| Compound | Method | Remark | Maximum zone-center phonon frequency (no LO-TO splitting) [cm^-1] |
|---|---|---|---|
| B2 PtAl | PET-MAD-S 1.6 (machine-learned potential) | without LO-TO splitting | 216 |